Simulation summary

With DFT-r2SCAN, we obtain for the Ca-Cu-Al compound CaCu6Al6 (space group Immm) a Cu 3d orbital occupancy per atom of 9.7, a mean energy of the filled copper 3d states measured from the Fermi level of -3.68 eV, an Al 3p orbital occupancy per atom of 2.5 and a mean energy of the filled aluminum 3p states measured from the Fermi level of -3.67 eV.
With r2SCAN+U, we obtain for cesium copper nickel fluoride (CsCuNiF5) (space group Imma) a Bader partial charge averaged over Cs sites of 0.94 e, a Bader partial charge averaged over Cu sites of 1.33 e, a Bader partial charge averaged over Ni sites of 1.51 e and a Bader partial charge averaged over F sites of -0.76 e.